Simulation summary

r²SCAN run on Si, C_Si-Nᵢ associate, ground-state structure at each charge state q finished: relaxation volume (charge state +1, electron reservoir at the VBM) = -18.1 Å^3, relaxation volume (charge state +1, electron reservoir at the CBM) = -20.9 Å^3, lowest (most negative or least positive) strain derivative of the formation energy among defect orientations, (001) biaxial tension, charge state +1, Fermi level at the valence band maximum = 46 meV/%, biaxial strain coefficient of the defect formation energy ((001) plane, tensile positive), highest value over all orientations, charge state +1, Fermi energy at the valence-band edge = 323 meV/%, dE_f/dε for uniaxial stress ∥ [110] (ε > 0 in tension, q = +1, EF = E_VBM, min. over orientations) = 9 meV/%, max. dE_f/dε over orientations (uniaxial stress ∥ [110], tensile ε > 0, q = +1, EF = E_VBM) = 219 meV/%
r²SCAN run on 3C-SiC, point defect Be_Si, ground-state structure at each charge state q (remark: not checked against measurements) finished: relaxation volume (charge state -1, electron reservoir at the VBM) = -0.1 Å^3, relaxation volume (charge state -1, electron reservoir at the CBM) = 0.4 Å^3, linear strain dependence of the formation energy under in-plane biaxial tension on (001), defect charge -1, Fermi level pinned at the valence band edge = 2 meV/%, dE_f/dε for uniaxial stress ∥ [110] (ε > 0 in tension, q = -1, EF = E_VBM, min. over orientations) = -6 meV/%, max. dE_f/dε over orientations (uniaxial stress ∥ [110], tensile ε > 0, q = -1, EF = E_VBM) = 8 meV/%